{"formula": "CaZrBi2", "sg": "R-3m", "case": "(11-20) surface, 8.6 Å film", "xc": "GGA-PBE", "remark": "doubtful: the gap is so narrow that the bands may be crossed or inverted", "calculated smallest direct gap [eV]": 0.036}
{"formula": "ScTaGe2Te2", "sg": "P4mm", "xc": "GGA-PBE", "density of states within about 0.4 eV of the Fermi level [states/eV per atom]": 0.300}